hybrid DFT (HSE06) predicts that Te substituting for As (site 3 of 4) in rhombohedral ZnGa4As4S (R3m) (1 in every 16 substituted) has a calculated largest eigenvalue gap in the neighborhood of the Fermi level of 1.227 eV and a calculated occupied-unoccupied gap of 0.000 eV. r²SCAN+rVV10 predicts that the (100) surface of Pd6CuAs (I4/mmm) (10.1 Å film) has a surface energy γ of 1.70 J m-2. hybrid DFT (HSE06) gives a (100)-oriented slab of Ti6RuFe (~11 Å slab cut parallel to the {110} planes of the tetragonal parent structure) a N(E) within ~0.2 eV of EF of 0.756 states/eV per atom. SevenNet-l3i5 (machine-learned potential) gives monoclinic AgZnPS2O2 (C2) a cell volume per atom of 18.5 A^3/atom. DFT (r2SCAN) predicts that Cd substituting for Al in tetragonal HfRh4Zn2Al (P4/mmm) (1 in every 4 substituted) has a ΔE_sub of 2.27 eV. DFT-PBEsol predicts that the neutral K vacancy in monoclinic KAuS3 (C2/c) (30-atom cell, chemical potentials of the pure elements) has a defect formation enthalpy ΔHf of 3.12 eV. DFT-PBEsol gives Ti5WCo4 (P4/mmm) an E_f of -0.32 eV atom⁻¹. DFT (r2SCAN) gives V3CoNi2Si3 (P3m1) a N(E) within ~0.4 eV of EF of 0.790 states/eV per atom. DFT (r2SCAN) predicts that monoclinic Cs2Mg2KTlTe4 (Cm) has a Hill-averaged shear modulus GH of 6.23 GPa, an isotropic Young's modulus in the Voigt–Reuss–Hill (VRH) scheme of 16.10 GPa, a Poisson's ratio (Hill) of 0.293, an aggregate compressional wave velocity VP of 2.244 km s⁻¹, a polycrystalline shear wave velocity of 1.214 km s⁻¹ and a θD^el of 116.1 K. PBEsol+DMFT gives Fe substituting for Zn in ZnO2 (Pa-3) (12.5% Fe) a largest long-lived d-shell local moment in the paramagnetic state of 3.844 Bohr magnetons and a largest instantaneous d-shell moment m_inst of 3.870 Bohr magnetons. SevenNet-l3i5 (machine-learned potential) predicts that orthorhombic CdSiSbAs (I2_12_12_1) has a polycrystalline shear wave velocity of 1.739 km s⁻¹ and a θD^el of 191.8 K. rSCAN gives ZnAl2SiAs4 (I-42m) an E_f of -0.46 eV atom⁻¹. OFR2 predicts that trigonal Co2AlSi2 (P-3m1) has a N(E) within ~0.4 eV of EF of 0.334 states/eV per atom. MACE-MPA-0 (machine-learned potential) gives a neutral In vacancy (site 2 of 2) in InGa3Sb4 (R3m) (48-atom cell, from the pure elements) a defect formation enthalpy ΔHf of 1.14 eV. r²SCAN+SOC predicts that neutral Ga on the Sb site in hexagonal Hf3Ti7Ga3Sb3 (P-62m) (supercell of 32 atoms) has a N(E) within ~0.4 eV of EF of 0.682 states/eV per atom. DFT-PBEsol gives L12 PtNi3 (Pm-3m) a N(E) within ~0.2 eV of EF of 1.606 states/eV per atom, a ⟨vF⟩ of 2.583 10⁵ m/s, a degree of spin polarisation around EF of -62.39 % and a largest atomic spin magnetic moment of 0.709 Bohr magnetons. PET-OMAD-S (machine-learned potential) gives Cs3La3TeS5 (Cm) a cell volume per atom of 33.1 A^3/atom. DFT-PBEsol predicts that the (001) surface of Cs2IrOCl5 (Cmcm) (8.6 Å film) has an ionisation energy of 6.10 eV. DFT (r2SCAN) gives neutral Na on the In site in tetragonal NaCd2InS4 (I-42m) (32-atom cell, chemical potentials of the pure elements) a defect formation enthalpy ΔHf of 3.12 eV. DFT-PBEsol predicts that orthorhombic Au6Sn3Bi(100) surface (Cmc2_1) (9.3 Å thick film) has a N(E) within ~0.2 eV of EF of 0.359 states/eV per atom. AM05 gives the (100) surface of MgHg4Se5 (I-4m2) (8.7 Å film) (remark: doubtful: it includes the strain energy of another functional's geometry) a surface energy γ of 0.26 J m-2. hybrid DFT (HSE06) gives triclinic ordered In1.5Ga0.5S3 (P1) (remark: doubtful: the cell and its end members may not have kept one structure) an energy relative to the composition-weighted average of Ga2S3 and In2S3 in their Cc forms of 11 meV atom⁻¹. hybrid DFT (HSE06) gives Cl substituting for B in trigonal La3Rh9B2Sb (P-3m1) (1 in every 4 substituted) (remark: doubtful: it includes the strain energy of another functional's geometry) a ΔE_sub of 2.10 eV. DFT (r2SCAN) predicts that neutral Pt on the Si site in orthorhombic Zr2PtSi2 (Immm) (supercell of 35 atoms) has a mean radial displacement of the defect's first coordination shell (positive outward) of 0.100 Å and a greatest distance moved by any host atom of 0.112 Å.